Computed values

[PET-OMAD-S+D3(BJ) (machine-learned potential)] Al₂GaIn₂Sb₅ [I4̄m2, #119] (remark: without LO-TO splitting): highest zone-center phonon = 327 cm⁻¹
[vdW-DF2] MgZnO2 [Pmma], (100) surface, 14.8 Å film: ionization energy = 5.63 eV
[r2SCAN meta-GGA] In₂ZnAg₄ (001) [C2/m, #12], 14.6 Å film: work function = 3.98 eV
[MACE-MPA-0 (machine-learned potential)] ScNiAl4 [P21/m] (remark: without LO-TO splitting): highest zone-center phonon = 397 cm⁻¹
[HISS] MgZrPdZn [F-43m], (110) surface, 4.6 Å film: work function = 3.91 eV
[SevenNet-l3i5 (machine-learned potential)] NiCo₃Fe₃ [R3m, #160]: elastic constant C44 = 87.23 GPa, Poisson's ratio (Hill average) = 0.281, longitudinal speed of sound in a polycrystal = 6.179 km/s, transverse speed of sound in a polycrystal = 3.411 km/s, elastic Debye temperature = 509.4 K
[PBEsol0] HgCd₂S₃ [P6₃mc, #186]: theoretical widest gap near the Fermi level = 1.960 eV, theoretical gap between filled and empty levels = 1.960 eV
[r2SCAN meta-GGA] Sb₄SeTe₅ (100) [Imm2, #44], 6.5 Å film: mean distance to the nearest neighbour = 2.879 Å, distance between the film's outermost nuclei = 5.656 Å, shortest distance between two atoms = 2.572 Å
[r2SCAN+D3(BJ)] InAuTe₂, neutral vacant Au site in a sheet, 32-atom cell, from the pure elements (remark: doubtful: it includes the strain energy of another functional's geometry): formation energy = 0.67 eV
[r2SCAN+D3(BJ)] WSSe [Pnma, #62], sheet, 2 layers (remark: doubtful): electron effective mass = 0.63 electron masses
[r2SCAN+D3(BJ)-ATM] TiAl3-type Pt₃V: density of states within about 0.4 eV of the Fermi level = 0.830 states/eV per atom, spin polarisation near the Fermi level = 36.73 %, largest spin moment on one atom = 1.322 μB; vs expt.: Pt3V (phase not stated): ordered moment = 1 μB (for V, 1.7 K, atomically ordered)
[PET-OMAD-S (machine-learned potential)] ZnRh₂Sr₃ [R3̄c, #167], neutral Sr self-interstitial, 24-atom cell, from the pure elements: formation energy = 1.23 eV
[r2SCAN meta-GGA] Zn₃Ni₄Ge (100) [I4/mmm, #139], 7.7 Å film: surface energy = 1.54 J/m²
[HSE06 hybrid DFT] bixbyite In₂O₃, Be substitutional on In (site 2 of 2), 1 in 16: substitution energy = 1.59 eV
[DFT (PBEsol)] SnHgAg₂S₃Te (010) [Cm, #8], 12.3 Å film: ionization energy = 5.75 eV
[r2SCAN meta-GGA] L12 Pt₃Mg: lattice constant a = 3.928 Å, density = 16.70 g/cm³, mean distance to the nearest neighbour = 2.778 Å, mean distance from Mg to its 12 nearest neighbours = 2.778 Å; vs expt.: a = 3.906 Å (Cu3Au type)
[PET-OMat-S (machine-learned potential)] SnPb₄Se₄Te (010) [Cm, #8], 4.3 Å film: surface energy = 0.17 J/m²
[DFT (PBEsol)] Ga₅AlIn₂P₆Sb₂ [Pm, #6]: energy of mixing from InAl3P3Sb and InGa3P3Sb in the R3m structure = 14.48 meV/atom
[PBEsol+DMFT] In₅FeHf [Pmmm, #47]: largest lasting moment of a d shell in the paramagnet = 1.017 μB, largest instantaneous moment of a d shell = 1.980 μB
[SOGGA] AgLaBaS₃ [Cmcm, #63], Cl substitutional on S (5-fold site), 1 in 18: theoretical widest gap near the Fermi level = 1.721 eV, theoretical gap between filled and empty levels = 0.000 eV
[DFT (PBEsol)] MoFe4 [I4/m], (101) surface, 7.9 Å film: surface energy = 3.12 J/m²
[r2SCAN meta-GGA] Ag₄Au₅Ge (101) [P4/mmm, #123], 11.4 Å film: mean distance to the nearest neighbour = 2.783 Å, distance between the film's outermost nuclei = 11.55 Å, shortest distance between two atoms = 2.707 Å
[r2SCAN meta-GGA] Y2ZnIn, (110) film, about 10 Å thick, with Sn for the outermost In: density of states within about 0.2 eV of the Fermi level = 0.511 states/eV per atom
[r2SCAN meta-GGA] BiPd₉Nb₂ [P4/mmm, #123], W substitutional on Nb, 1 in 4: lattice constant a = 3.967 Å, lattice constant c = 12.21 Å, mean distance from the doped site to its 12 nearest neighbours = 2.761 Å, change in volume per atom = -0.303 %